Computed values

When Cr2C [Pnnm, No. 58] is calculated with PBE, the shear modulus is 151 GPa and the Young's modulus is 383 GPa. When Rh2CsAs2 [I4/mmm, No. 139] is calculated with r2SCAN, the shear modulus is 35 GPa and the Young's modulus is 85 GPa. When HfOS [P213, No. 198] is calculated with PBE, the shear modulus is 57.7 GPa and the Young's modulus is 152 GPa. We ran r2SCAN+rVV10 on Hg4CdO5 [C2] and found that its shear modulus is 8 GPa and its Young's modulus is 24 GPa. When Al3FeO6 [R3, No. 146] is calculated with r2SCAN+U, the shear modulus is 139.3 GPa and the Young's modulus is 351 GPa. We ran r2SCAN+rVV10 on Bi3YbSrLi5 [I4mm, No. 107] and found that its shear modulus is 25.7 GPa and its Young's modulus is 61.4 GPa. We ran r2SCAN on Au2MgLu [Fm-3m, No. 225] and found that its shear modulus is 28 GPa and its Young's modulus is 76 GPa. When Os4CrWTi2 [I4/mmm, No. 139] is calculated with r2SCAN, the shear modulus is 146 GPa and the Young's modulus is 375 GPa.